* Rb2MgThTe4 in P2/m: r2SCAN+rVV10 principal component of the electric field gradient at the magnesium site 0.59 ×10²¹ V/m², (Vxx − Vyy)/Vzz at the Mg site 0.43, modulus of the magnesium nuclear quadrupole coupling e²Qq/h 2.85 MHz, highest Mg NQR frequency 0.828 MHz, principal component of the electric field gradient at the thorium site -10.0 ×10²¹ V/m², (Vxx − Vyy)/Vzz at the Th site 0.44
* Ca2Zn2Ge in C2/m: r2SCAN principal component of the electric field gradient at the germanium site -1.86 ×10²¹ V/m², (Vxx − Vyy)/Vzz at the Ge site 0.78, modulus of the germanium nuclear quadrupole coupling e²Qq/h 8.80 MHz, highest Ge NQR frequency 1.39 MHz
* Sr2Ir4ZnGe3 in P-4m2: r2SCAN principal component of the electric field gradient at the strontium site 1.24 ×10²¹ V/m², (Vxx − Vyy)/Vzz at the Sr site 0.67, modulus of the strontium nuclear quadrupole coupling e²Qq/h 9.14 MHz, highest Sr NQR frequency 1.47 MHz, principal component of the electric field gradient at the zinc site 0.88 ×10²¹ V/m², (Vxx − Vyy)/Vzz at the Zn site 0.00
* Ca2Co3Ir2B4 in Fmmm: r2SCAN principal component of the electric field gradient at the calcium site -3.25 ×10²¹ V/m², (Vxx − Vyy)/Vzz at the Ca site 0.62, modulus of the calcium nuclear quadrupole coupling e²Qq/h 3.20 MHz, highest Ca NQR frequency 0.659 MHz, principal component of the electric field gradient at the boron site 0.73 ×10²¹ V/m², (Vxx − Vyy)/Vzz at the B site 0.49